Computed values

Within MACE-MPA-0 (machine-learned potential), La2Zn2I [P-6m2] is found to have a compression modulus of 41 GPa. Within DFT-PBEsol, VRe [Pm-3m] is found to have a compression modulus of 309 GPa. YAlN2 [P3m1] was studied in PET-OMAD-S (machine-learned potential), where its compression modulus equals 126 GPa. CaRhSi [P4/nmm] was studied in DFT-r2SCAN, where its compression modulus equals 77 GPa. Within PET-OMAD-S (machine-learned potential), MgRhAgGa [F-43m] is found to have a compression modulus of 122 GPa. KNa2LaI6 [R3] was studied in DFT-PBEsol, where its compression modulus equals 12 GPa. Within DFT-PBEsol, Pd7Sn [Fm-3m] is found to have a compression modulus of 192 GPa. BaGeF [R-3m] was studied in DFT-PBEsol, where its compression modulus equals 54 GPa. Within DFT-HSE06, RhSi2 [Fm-3m] is found to have a compression modulus of 177 GPa. Na3AgBr3I [Pm-3m] was studied in PET-OMAD-S (machine-learned potential), where its compression modulus equals 24 GPa. YGeS [P4/nmm] was studied in PET-MAD-S 1.6 (machine-learned potential), where its compression modulus equals 85 GPa. Within MACE-MPA-0 (machine-learned potential), RuNi3Si2 [P4mm] is found to have a compression modulus of 195 GPa. HfTi3Al2 [P-3m1] was studied in DFT-PBEsol, where its compression modulus equals 120 GPa. Within DFT-HSE06, NbPt [P4/mmm] is found to have a compression modulus of 256 GPa. PdMn7 [Fm-3m] was studied in DFT-HSE06 (remark: doubtful), where its compression modulus equals 54 GPa. LiGeNO [R3m] was studied in SevenNet-l3i5 (machine-learned potential), where its compression modulus equals 94 GPa.